Computed values

clean tungsten (110) surface, reaction HfCl4 → HfCl3* + Cl* at a full inhibitor layer of CF3C2H4SH (bound by CF3C2H4SH → C3H4SF3* + ½ H2; 6.1 per nm²), 1.48 nm² surface unit cell
functional: r²SCAN+rVV10
remark: not checked against measurements; a higher saddle may lie on the way; an inhibitor lifts off the surface, over an unknown barrier; from a constrained structure, not a true saddle; includes a rearrangement of the surface; the inhibitors move aside, over an unknown barrier; the top may be a constrained point on the way into the layer
transition-state energy (relative to the separated reactants): 2.46 eV
shift of the transition-state energy by the inhibitor (inhibited less uninhibited surface, each at its best site): 5.48 eV

amorphous HfO₂ film surface with an areal OH density of 6.7/nm², reaction O-[C6H12BO2]* + HfCl4 → O-HfCl3* + [C6H12BO2]Cl at a full inhibitor layer of pinacolborane (bound by HBpin + H* → BC6H12O2* + H2; 3.3 per nm²), 1.19 nm² surface unit cell, gas-phase pressure of 10 Pa
functional: transition-state theory on rev-vdW-DF2//r²SCAN+rVV10
remark: not checked against measurements; a surface atom is drawn up, over an unknown barrier; an unconfirmed saddle; includes a rearrangement of the surface; one patch of a glass that a learned potential made; other bonds change too; the top may be a constrained point on the way into the layer; with estimated vibrations
log10 of the net rate per site in s⁻¹, ignoring competing reactions (150 °C): -15.7
log10 of the net rate per site in s⁻¹, ignoring competing reactions (250 °C): -13.0
log10 of the net rate per site in s⁻¹, ignoring competing reactions (350 °C): -11.1

α-cristobalite SiO₂(101) surface with 4.9 OCH₃ groups per nm², reaction RuO4 → RuO4* (with its Ru=O added across a bond of the surface's Si, which opens), 1.63 nm² surface unit cell
functional: HSE06-D3(BJ)//r²SCAN+rVV10
remark: not checked against measurements; the product is barely a minimum
reaction energy (from the separated reactants to the adsorbed products): 1.67 eV

TiN(111):F (one F in each N site of the next layer to grow), reaction F* + MoO2Cl2 → MoO2FCl2* (bound by one of its O in the place of that F), 0.93 nm² surface unit cell
functional: rev-vdW-DF2//r²SCAN+rVV10
remark: not checked against measurements; other bonds change too
reaction energy (from the separated reactants to the adsorbed products): -0.99 eV

clean molybdenum (110) surface, reaction [C4H9S]* + Si(OH)(OtBu)3 → OH* + [C4H9S]Si(OtBu)3 (Si(OH)(OtBu)3 = tris(tert-butoxy)(hydroxy)silane) at a full inhibitor layer of butanethiol (bound by BuSH → C4H9S* + ½ H2; 5.9 per nm²), 1.54 nm² surface unit cell, gas-phase pressure of 10 Pa
functional: transition-state theory on optB88-vdW//r²SCAN+rVV10
remark: not checked against measurements; a surface atom is drawn up, over an unknown barrier; an inhibitor lifts off the surface, over an unknown barrier; from a constrained structure, not a true saddle; the final products' energy is unknown; with estimated vibrations
log10 of the net rate per site in s⁻¹, ignoring competing reactions (150 °C): -97.1
log10 of the net rate per site in s⁻¹, ignoring competing reactions (250 °C): -79.3
log10 of the net rate per site in s⁻¹, ignoring competing reactions (350 °C): -67.1

ruthenium (0001) with 100% of its fcc hollows filled by adsorbed H, reaction Hf(NEtMe)4 → Hf(NEtMe)3* + NEtMe* (Hf(NEtMe)4 = tetrakis(ethylmethylamido)hafnium), 1.01 nm² surface unit cell, gas-phase pressure of 10 Pa
functional: transition-state theory on rev-vdW-DF2//r²SCAN+rVV10
remark: this method missed its lab check on sticking probabilities; a lower path may exist; another reaction may be faster; crowded by its periodic images; with estimated vibrations
log10 of the rate constant of the reaction from the adsorbed state in s⁻¹ (250 °C): -3.6

clean copper (111) surface, reaction [C6H6O3P]* + HfCl4 → Cl* + [C6H6O3P]HfCl3* at a full inhibitor layer of phenylphosphonic acid (bound by PhPO3H2 → PC6H6O3* + ½ H2; 4.7 per nm²), 1.48 nm² surface unit cell, gas-phase pressure of 10 Pa
functional: transition-state theory on r²SCAN+rVV10
remark: not checked against measurements; a higher saddle may lie on the way; from a constrained structure, not a true saddle; includes a rearrangement of the surface; the product can fall back, so it assumes a further step that takes 1 s; with estimated vibrations
log10 of the net rate per site in s⁻¹, ignoring competing reactions (150 °C): -16.7
log10 of the net rate per site in s⁻¹, ignoring competing reactions (250 °C): -16.0
log10 of the net rate per site in s⁻¹, ignoring competing reactions (350 °C): -15.5

amorphous MoO3 with 4.1 OH per nm² (a model of molybdenum's native oxide), reaction Mo(MeCp)(CO)2(NO) → Mo(CO)2(NO)* + MeCp* (Mo(MeCp)(CO)2(NO) = dicarbonyl(methylcyclopentadienyl)(nitrosyl)molybdenum), 1.46 nm² cell
functional: r²SCAN+rVV10
remark: a structure isn't fully relaxed; one patch of a glass that a learned potential made; the saddle may be that of another motion
Mo-O distance at the transition state (a bond that the reaction forms): 2.15 Å
C-Mo distance at the transition state (a bond that the reaction forms): 2.96 Å
Mo-C distance at the transition state (a bond that the reaction breaks, shortest of 5): 2.66 Å
Mo-C distance at the transition state (a bond that the reaction breaks, longest of 5): 4.01 Å
lower bound on the transition state's imaginary frequency: 26 cm-1